DFT results

[rev-vdW-DF2] CHCCHCC on the Al/Ir-terminated (110) surface of IrAl (remark: this method missed its lab check): reaction energy of formation from gaseous CH4 and gaseous H2 = 7.02 eV
[RPBE//rev-vdW-DF2] Mo(NH2)(PF3)5 adsorbate on the mixed molybdenum/nitrogen termination of beta-Mo2N(001) (remark: the same calculation in rev-vdW-DF2 missed its lab check): ΔE_form, energy zero set by solid Mo and HF, PH3, NH3 and H2 gases = -6.46 eV
[rev-vdW-DF2] Ti(CH3CH(CH2)CH3)I3 adsorbed on Al3Ti(110) terminated by a layer of Al atoms (remark: this method missed its lab check): E_f (vs. Ti(s), CH4(g), HI(g), H2(g)) = -3.11 eV
[DD-PBE0] N dopant at the O site of amorphous In-Zn-O with cation ratio In:Zn = 1:3, at an O site originally bonded to Zn at 1.92 Å, Zn at 2.15 Å, In at 2.17 Å, In at 2.43 Å, Fermi level at the conduction band minimum, against ½N2 and ½O2 (remark: a learned potential made the glass; not checked against measurements, and a related check on crystals missed; a single hole may be bound too weakly; one site in one model; includes a lasting rearrangement of the glass): formation energy in charge state 0 = 4.89 eV
[optB88-vdW//rev-vdW-DF2] MoO2(C2H5)F/Mo(110) (remark: the same calculation in rev-vdW-DF2 missed its lab check; some starts fell apart, so it may be short-lived): ΔE_form, energy zero set by solid Mo and CH4, HF, H2O and H2 gases = -2.84 eV
[r2SCAN+rVV10//rev-vdW-DF2] atomic Ni adsorbed on Ni(111) (remark: the same calculation in rev-vdW-DF2 missed its lab check): formation energy against Ni(s) = 1.26 eV
[RPBE//rev-vdW-DF2] RhO(hfac) on Rh(111), hfac: hexafluoroacetylacetonate (remark: the same calculation in rev-vdW-DF2 missed its lab check): ΔE_form, energy zero set by solid Rh and H2O, CH4, HF and H2 gases = 13.43 eV
[rev-vdW-DF2] CHNC(ads) on the mixed Sc–Si termination of ScSi(010) (unit cell edges c < a < b) (remark: this method missed its lab check; the program warned about an electronic state): formation energy relative to CH4(g), NH3(g) and H2(g) = 3.60 eV